Computed values

Compound & System & Method & Remark & Result \\
\hline
wet-etch reaction in which aqueous F⁻ breaks the Si-Si bond of silicon modeled as a SiH(SiH$_3$)$_2$-SiH$_3$ cluster & no explicit water beyond the model, etchant concentration 1 mol·L⁻¹, associative mechanism & ωB97M-V/C-PCM//B3LYP-D4 & this method missed its lab check; the change with temperature is unreliable; rough, as its top isn't a saddle; with so few waters the barrier may be far off & lg(k/s⁻¹) per bond from Eyring theory at 80 °C and c(etchant) = 1 mol/L 3.3 \\
the aqueous cleavage of the Si-N bond of Si(OH)3-NHSiF3 (a cluster model of silicon nitride) by water (helped by H3PO4) & 3 further explicit waters, etchant at 1 mol/L, associative path & ωB97M-V/C-PCM//B3LYP-D4 & this method missed its lab check; the change with temperature is unreliable; ωB97M-V's Si-N barriers are far below those from measured etch rates & lg(k/s⁻¹) per bond from Eyring theory at 80 °C and c(etchant) = 1 mol/L -1.4; lg(k/s⁻¹) per bond from Eyring theory at 160 °C and c(etchant) = 1 mol/L -0.8 \\